Simulation summary

Within DFT (PBEsol), orthorhombic Y2Re4SiGeC2 in Amm2 (remark: doubtful: the cell and its end members may not have kept one structure) is found to have a mixing energy relative to YRe2SiC and YRe2GeC in the Cmcm structure of -0.687 meV atom⁻¹.